PBEsol run on HgZn2SSe2 (1 0 0) (space group No. 119), 4.0 Å thick film finished: electron affinity χ = 3.66 eV
PBEsol run on NbVO5 (1 0 0) (space group No. 129), 6.8 Å thick film finished: VBM depth below vacuum = 7.66 eV
PET-OMat-S (machine-learned potential) run on Hf4SnC2Se (space group No. 187) finished: frequency of the lowest Γ-point optical mode (negative values denote imaginary frequencies) = 59.11 cm⁻¹
PBEsol run on Mn12Al3Ga (space group No. 229) finished: E_form = 0.00 eV per atom
r²SCAN+D3(BJ)-ATM run on Hf2WIrO8 (space group No. 65), V(Hf)× center, supercell of 24 atoms finished: calculated largest spacing between adjacent energy levels near the Fermi level = 0.323 eV, calculated energy separation between the highest filled and lowest empty states = 0.097 eV
PBEsol run on InMnVF6 (space group No. 149), Mn(i)× center, 27-atom simulation cell, with respect to the elemental phases finished: energy of formation = 2.64 eV
rev-vdW-DF2 run on Ca2SCl2 (space group R-3m), sheet, 1 layer finished: energy of cleavage = 0.17 J/m²
M06-SX run on BaTiO3 (space group Amm2), Ir substituting for Ti, 12.5% Ir (remark: doubtful) finished: calculated largest spacing between adjacent energy levels near the Fermi level = 1.716 eV; vs measured: undoped BaTiO3 (tetragonal, P4mm): band gap = 3.3 eV
r2SCAN run on TiWCoRu5Al4 (space group No. 25) finished: E_form = -0.65 eV per atom
optPBE-vdW run on RuCo3 (11-20) (space group No. 187), 7.7 Å thick film finished: total magnetic moment per atom = 1.22 Bohr magnetons per atom
vdW-DF3-opt2 run on Nb4WMo5 (space group No. 123) (remark: doubtful: it includes the strain energy of another functional's geometry) finished: E_form = -0.11 eV per atom
vdW-DF2 run on Ge3Si2 (space group No. 44), Ge(i)× center, 30-atom cell, Ge-rich growth conditions (remark: doubtful: it includes the strain energy of another functional's geometry) finished: energy of formation = 5.44 eV
HSE06 run on ε-InSe, P(Se) center (site 1 of 2), 1 out of 16 (remark: doubtful) finished: net μ_spin per cell = 0.500 μB, max. atomic spin moment m_s = 0.117 μB
SevenNet-0+D3(BJ) (machine-learned potential) run on Sc2O2ClBr (space group No. 25), freestanding sheet, layer count 1 finished: energy of cleavage = 0.22 J/m²
CAM-B3LYP run on BaSr5TiO8 (space group P4/mmm), middle pair finished: calculated largest spacing between adjacent energy levels near the Fermi level = 7.092 eV, calculated energy separation between the highest filled and lowest empty states = 7.092 eV
r2SCAN run on RhAu2Bi4 (space group No. 12), V(Rh)× center, supercell of 28 atoms finished: density of electronic states g(E) within roughly 0.4 eV on either side of the Fermi level = 0.448 states/eV per atom
HSE06 run on In5PAs4 (1 1 0) (space group No. 139), 11.2 Å thick film finished: calculated band gap = 0.00 eV
PET-OMat-S (machine-learned potential) run on PdAu2Cu4Sn5 (space group No. 156), Li(Cu) center (site 1 of 4), 1 out of 12 finished: energy of substitution = -0.26 eV
PBEsol run on ZrCo6Ge6 (space group Immm), Si substituting for Ge (site 3 of 3), 1 in 12 finished: energy of substitution = -0.65 eV
HSE12s run on BaIrRhP2 (space group I-4m2), neutral Ir vacancy, 25-atom cell finished: density of electronic states g(E) within roughly 0.4 eV on either side of the Fermi level = 0.429 states/eV per atom
r²SCAN+rVV10 run on LiPoO2Br (0 1 0) (space group No. 11), 4.1 Å thick film finished: surface energy per unit area = 0.48 J/m²
PBEsol run on Ti3Fe2Ga (1 1 0) (space group No. 123), 8.2 Å thick film finished: density of electronic states g(E) within roughly 0.2 eV on either side of the Fermi level = 0.661 states/eV per atom
r2SCAN run on SrZnSn2 (space group P21/m), (010) surface, 6.8 Å film finished: average nearest-neighbour interatomic distance = 2.937 Å, film thickness (nucleus to nucleus) = 5.156 Å, minimum atomic pair distance r_min = 2.683 Å
vdW-DF2 run on Ni4Au2Sn7 (0 0 1) (space group No. 12), 8.2 Å thick film (remark: doubtful: it includes the strain energy of another functional's geometry) finished: surface energy per unit area = 0.47 J/m²
vdW-DF-C09 run on RbAg2FeV2O8 (space group P-3), neutral Fe interstitial, 42-atom cell (remark: not the ground state) finished: calculated energy separation between the highest filled and lowest empty states = 0.000 eV
r²SCAN+D4 run on MgAgCl3 (11-20) (space group No. 148), 6.5 Å thick film finished: VBM depth below vacuum = 7.24 eV
HISS run on Co2PtTe6 (10-10) (space group No. 162), 11.6 Å thick film finished: density of electronic states g(E) within roughly 0.2 eV on either side of the Fermi level = 0.355 states/eV per atom
PBEsol run on ScNbPd14 (space group No. 123) finished: density of electronic states g(E) within roughly 0.4 eV on either side of the Fermi level = 1.012 states/eV per atom
LDA run on Ge3Se2Te (space group No. 156), P(Se) center (site 2 of 2), 1 out of 8 (remark: doubtful: it includes the strain energy of another functional's geometry) finished: energy of substitution = 0.81 eV
HSE06 run on MgLa3O (space group No. 221), V(O)× center, supercell of 40 atoms finished: density of electronic states g(E) within roughly 0.4 eV on either side of the Fermi level = 0.760 states/eV per atom
r²SCAN50 run on Li2UMo2O10 (space group No. 2), F(O) center (site 4 of 5), 5% F doping finished: calculated energy separation between the highest filled and lowest empty states = 4.628 eV, net μ_spin per cell = 1 μB, max. atomic spin moment m_s = 0.426 μB
r2SCAN run on SrNiCu2Ga4 (space group No. 166), Zn(Ni) center, 1 out of 4 finished: density of electronic states g(E) within roughly 0.4 eV on either side of the Fermi level = 0.314 states/eV per atom